Computed values

crystal  space group  theory  remark  ΔH_mix relative to BaHAt (P4/nmm) and BaHCl (P4/nmm) [meV/atom]
Ba2H2AtCl  P4mm  PBEsol  doubtful: the cell and its end members may not have kept one structure  30.33